DFT results

Calculations on Sc substituting for Cu at the Σ5 (210)[001] symmetric tilt grain boundary in fcc Cu (one Sc atom per 0.14 nm² of boundary, pulled along its normal at 0 K with the lateral lattice held, 30-site bicrystal 3.6 Å across at its narrowest with boundaries 12 Å apart, strain counted from the clean bicrystal's length) with r2SCAN (remark: not fully relaxed) yield a largest void radius at 30% strain (measured to the nearest nucleus) of 2.9 Å and a largest lateral slip between neighbouring atoms at 30% strain of 2.0 Å.